Computed values

* Sr5In2Bi6 [Pbam], (110) surface: r2SCAN+rVV10 surface energy 0.6 J/m2
* AgCu4Zr(111) [F-43m]: DFT-r2SCAN surface energy 1.8 J/m2